DFT results

Task: estimate the DFT-PBEsol result for Li2AgAl (space group F-43m) (remark: not checked against measurements).
Answer: AFS (sum of spin-up and spin-down) 34.8 Å⁻², vF (Fermi-surface average) 10.5 ×10⁵ m/s and N(EF) 0.320 states/(eV atom)

Task: estimate the RPBE result for Nb₃Be₂ (space group P4/mbm, tetragonal) (remark: not checked against measurements).
Answer: AFS (sum of spin-up and spin-down) 32.0 Å⁻², vF (Fermi-surface average) 3.57 ×10⁵ m/s and N(EF) 0.907 states/(eV atom)